* TiSi [Pnma, #62], Y_Si defect: optB86b-vdW on r2SCAN geometries (remark: not checked against measurements) defect formation energy of dissolved Y, chemical potentials fixed by bulk Y and bulk Si 4.40 eV
* α-cristobalite SiO2(101) with 4.9 single silanols per nm², band of the Si-O stretch of OH bonded to Si (mixed with the bend of OH bonded to Si; motion of the slab's own bonds; 8 modes per cell) at the reacting site before the step O-H* + HfI4 → O-HfI3* + HI, 1.6 nm² cell: rev-vdW-DF2 (remark: not checked against measurements) IR intensity per cell with the field normal to the surface 530 km/mol
* Pt [Fm-3m, #225], ledge along [011] on the (100)-oriented surface, obtained from the unreconstructed stepped (11 -1 1) surface with single-layer steps and 15.2 Å terraces: RPBE on rescaled PBEsol geometries (remark: rough, as it depends on the slab's thickness; such dipoles came out smaller than the few measured ones) step dipole moment per repeat unit (positive when it reduces the work function) 0.047 D
* oxygen vacancy with incorporated sulfur near the interface between amorphous Al2O3 and the amorphous InGaZnO4 beneath it, in the amorphous InGaZnO4, 0.7 Å away from interface 2: TASK (remark: one site in one model; the passivant doesn't stay bonded at the defect; includes a wider rearrangement of the stack; an unsure charge correction; its depth differs with its charge; the same calculation in HSE06 missed its lab check) (+6/0) charge transition level above the VBM of amorphous InGaZnO4 1.24 eV
* intact N site in the near-interface region of Si4O5N2 on Si(001), 0.6 Å into the Si from interface 1, total charge +1, reaction: H in a bond of the channel → H on the interface's N: r2SCAN + harmonic transition-state theory (remark: one path at one site in one model; the products have a lower arrangement; only H's modes are counted; no tunnelling; not checked against measurements) factor by which the reverse reaction is faster with hydrogen than with deuterium at 125 °C 5.1, factor by which the reverse reaction is faster with hydrogen than with deuterium at 400 °C 2.7
* initially bare W(110), then modified (added O: 4.7 per nm²), recoil ejection of W from the surface, kick along the outward normal to the W atom, which has 10 W-W and 2 W-O bonds to the surface and lies 1.15 Å below the highest atom, 0.85 nm² cell at 0 K: r2SCAN molecular dynamics (remark: this method missed its lab check on differences between elements' cohesive energies; the free atom's calculated spin isn't the real one's; it probably has to squeeze past another atom) min. recoil energy required for ejection 12.2 eV, E_th(recoil)/E_removal(frozen atoms) 1.12
* a Si vacancy near the interface of HfSiO4 on Si(001), 4.6 Å into the Si from interface 1, the upper (001) face of Si against HfSiO4, at a site bonded to 4 Si: TASK (remark: one site in one model; a nearby site is lower; a lower state of another sort isn't counted; not converged with the cell's size; the same calculation in HSE06 missed its lab check) U_eff = E(q+1) + E(q−1) − 2E(q) at q = +1 0.18 eV, U_eff = E(q+1) + E(q−1) − 2E(q) at q = 0 0.82 eV, U_eff = E(q+1) + E(q−1) − 2E(q) at q = -1 0.31 eV
* rocksalt PbSe [Fm-3m, #225], Na_i defect: r2SCAN+rVV10 with HSE06 band edges (remark: a lower state may be missing; this method missed its lab check) maximum stable charge state 1 e, lowest stable charge state 0.00 e